{"formula": "SiC", "sg": "P3m1", "case": "Na(Si) (site 3 of 5), 1 out of 35", "xc": "r²SCAN", "net spin magnetisation per cell [Bohr magnetons]": 3, "maximum local spin moment [Bohr magnetons]": 0.394}
{"formula": "Ga₃P₂As (001) surface", "sg": "C2/m", "case": "10.0 Å thick film", "xc": "HSE", "calculated electronic band gap [eV]": 0.0}
{"formula": "Zr2Pt2AlBi", "sg": "I-42d", "case": "(110) surface, 6.7 Å film", "xc": "optB88-vdW", "work function [eV]": 3.8}
{"formula": "Mg3ZrIr4", "sg": "P4/mmm", "case": "Pt substituting for Ir, 1 in 16", "xc": "r²SCAN", "substitutional energy [eV]": -0.9}